Calculated properties

GeNbCSn (space group Pmm2) by PET-OMat-S (machine-learned potential) (remark: doubtful: it relaxed to a cell whose proportions differ from the given one's by over 8%) -> ΔE_f 0.49 eV atom⁻¹
Hg3Zn3S5Se (space group P3m1), -2% biaxial strain in the (0001) plane by GGA-PBEsol -> lattice strain Δd/d_0 of the (0001) planes 1.528 %
TaNb6N7 (space group R-3), at 9 GPa by r²SCAN -> average volume per atom 10.5 A^3/atom
Pd2NiGe2Si (space group P-4m2) by GGA-PBE -> electronic DOS in a window of about ±0.2 eV centered on the Fermi energy 0.307 states/eV per atom